Calculated properties

Al5Mo [R-3c]
functional: r2SCAN+SOC
remark: not checked against measurements
e-ph coupling constant: 0.308
transport electron-phonon coupling constant λtr along a: 0.305
λtr along the c axis: 0.344
ω_log: 27.5 meV

A15 Mo3Ge
functional: r2SCAN meta-GGA
remark: not checked against measurements
e-ph coupling constant: 0.487
transport e-ph coupling strength λtr: 0.470
ω_log: 22.6 meV
expt.: electron–phonon coupling constant = 0.46 (A15, by McMillan's formula, disordered sample, residual resistivity about 45 uohm cm, mu*=0.1)